formula & space group & method & remark & hole eff. mass (directional harmonic avg.) [mₑ] \\
\hline
murdochite-type Mg$_{6}$MnO$_{8}$ & - & DFT-r2SCAN & doubtful & 4.463 \\
Na$_{2}$HfCl$_{4}$Br$_{2}$ & C2/m & DFT-r2SCAN & doubtful & 2.128 \\